[r2SCAN] amorphous InGaZnO4, O atom (bonded to 1 In and 2 Ga; 3.89 Å from the defect) at interstitial H (charge +1; as a hydroxyl; nearest metals Ga at 2.5 Å, In at 2.6 Å, In at 2.8 Å, Zn at 2.8 Å and Ga at 2.8 Å) (remark: such values missed their lab check; a learned potential made the glass): C_Q(¹⁷O) = 4.93 MHz, quadrupolar asymmetry = 0.51
[HISS] zinc-blende SiGe (F-43m), substitutional Co on the Si site, ordered-alloy cell, N↑ − N↓ equivalent to 1 μB with defect charge 0 and 2 μB with defect charge -1 (remark: may be a broken-symmetry spin state; the carrier changes its orbital on the way; such barriers missed their lab check, and real ones can be far lower): Marcus-theory energy barrier to electron capture, initial charge 0 = 1.68 eV, Marcus barrier for valence-band hole capture by the -1 charge state = 0.19 eV
[vdW-DF2] dicobalt hexacarbonyl tert-butylacetylene adsorbed on Mo(110), with half a layer of O in threefold hollows (2×1), intact molecule, surface coverage 0.55 nm^-2 (remark: not checked against measurements; at best metastable, as a reacted form is lower in r2SCAN+rVV10): adsorption energy (negative if bound) = -0.19 eV
[PBE0-D3(BJ) on r²SCAN+rVV10 geometries] amorphous Ta3N5, reaction Ta-N + H2O → Ta-OH + H-N of one molecule with one Ta-N bond, at one 1.93 Å bond picked for a low transition state and for a low product, with the attacked Ta bonded to 6 N, and the leaving N to 2 Ta at an angle of 145° to the bond (remark: a learned potential made the glass; the attacked bond doesn't fully break): calculated gamma-point energy gap of the simulation cell at the TS geometry = 3.09 eV, calculated zone-centre energy gap of the cell at the product geometry = 3.05 eV
[optB88-vdW//rev-vdW-DF2] the reaction Ta(NH)I* → TaNI* + H* on N-terminated ε-TaN(10-11) (remark: this method puts whole depositions too far uphill): surface reaction energy ΔE, each adsorbate in its own cell = -0.65 eV
[transition-state theory on HSE06-D3(BJ)//r²SCAN+rVV10] α-cristobalite SiO2(101) with single silanols (one OH per surface Si) at 4.9 per nm², reaction O-SiMe3* + Si2Cl6 → O-Si(SiCl3)Cl2* + SiMe3Cl (inhibitor's displacement; following O-H* + SiMe3(NMe2) → O-SiMe3* + HNMe2; the grafted Si is bonded to one O of the surface; SiCl3 = trichlorosilyl), 1.63 nm² simulation cell (remark: not checked against measurements): log10 k_ads→TS (k in s⁻¹) at 100 °C = -30.6, log10 k_ads→TS (k in s⁻¹) at 200 °C = -22.0, log10 k_ads→TS (k in s⁻¹) at 300 °C = -16.4, log10 k_ads→TS (k in s⁻¹) at 400 °C = -12.4
[TASK on r²SCAN geometries] cubic SiC (3C, F-43m) doped with 7.6×10²⁰ cm⁻³ As (1.56% of the C sites), periodically repeated neutral dopants, lattice constants fixed at the undoped r2SCAN values, no SOC (remark: not checked against measurements): energy shift on doping of the lowest component of the split conduction band minimum = -0.255 eV, unfolding weight of the lowest-energy CBM sublevel = 33 %, shift of the second-lowest split CBM level upon doping = 0.006 eV, spectral weight of the second-lowest level formed by splitting of the conduction band edge Ec = 66 %
[rev-vdW-DF2] AlH2[MeC(NMe)2] on Al3Sc(111) with Al/Sc termination, Me-amd: N,N'-dimethylacetamidinate (remark: some starts fell apart, so it may be short-lived): shortest C–Al bond length between adsorbate and surface = 2.10 angstrom, longest aluminum-nitrogen bond length in the adsorbate = 2.27 angstrom, longest carbon-nitrogen bond length in the adsorbate = 1.52 angstrom, d(C–C) in the adsorbate = 1.52 angstrom, longest aluminum-hydrogen bond length in the adsorbate = 1.69 angstrom
[PBEsol] P replacing Cu at the (101)[010] STGB in θ-CuAl2, one solute per 0.92 nm² of boundary area (remark: not checked against measurements; a lower structure of the clean boundary exists): ΔW_sep per solute atom (Rice-Wang), solute at the most stable site of either fracture surface, negative for embrittlement = -1.02 eV
[HSE06 (partly with r²SCAN force constants) + T-matrix and Boltzmann transport] BN (F-43m), substitutional Fe on the B site, neutral defect with 5 unpaired electrons, concentration 1 × 10²⁰ cm⁻³, T = 300 K, RTA (remark: the same calculation in r2SCAN missed its lab check; leaves out scattering by the defect's spin or reorientation): phonon frequency at 50% cumulative lattice thermal conductivity = 10 THz, phonon MFP Λ at κ_cum/κL = 50% = 110 nm
[r²SCAN+rVV10] layered h-AlN (constrained flat) with 16.7% Y on the cation sublattice and the dopants successively filling adjacent c-planes, no external stress, supercell composition Al40Y8N48 (remark: not checked against measurements): unit-cell parameter a = 3.449 angstrom, c lattice parameter = 4.282 angstrom
[RPBE] Cu(111) with Mg in a quarter of its top layer (remark: the added element's arrangement is assumed): work function = 3.83 eV
[r²SCAN+rVV10//rev-vdW-DF2] SiCl3CH3* → CH3* + SiCl3* reaction on silicon-terminated IrSi(011) (axes b < a < c) (remark: the same calculation in rev-vdW-DF2 missed its lab check; only an estimate, as no saddle converged): forward activation barrier from the adsorbed reactant = 1.23 eV, transition-state energy relative to the gas-phase reactant = 0.65 eV
[ωB97M-V/SMD//B3LYP-D4] wet-etch step in which aqueous F⁻ breaks the Si-Br bond of SiH2(SiH3)-Br (a model cluster for silicon previously etched with a halogen), with 3 extra explicit water molecules and 1 M etchant, via an associative route (remark: this method missed its lab check): E_elec(RC) rel. to isolated reactants = -24.6 kJ mol⁻¹, ΔE_elec of the intermediate (adduct) vs. separated reactants = -98.9 kJ mol⁻¹, electronic energy change from the isolated reactants to the product complex = -118.2 kJ mol⁻¹
[LAK on r²SCAN geometries] amorphous phase of In-Ga-Zn-O with 2:2:1 cation stoichiometry, In atom (bonded to 5 O at 2.05 to 2.25 Å), sample 8, generated by quenching, no defect introduced (remark: such values missed their lab check, which had only other elements; a learned potential made the glass; the sign means little, as η is near 1): ¹¹⁵In nuclear quadrupole coupling constant (C_Q) = 213 MHz
[optB88-vdW//rev-vdW-DF2] reaction Ir(cod)(Cp)* + H* → Ir(cod)* + CpH* on Ir(111), cod: 1,5-cyclooctadiene (remark: the same calculation in rev-vdW-DF2 missed its lab check; the path may rise further; only an estimate, as no saddle converged): E_act vs. separately adsorbed reactants = 1.26 eV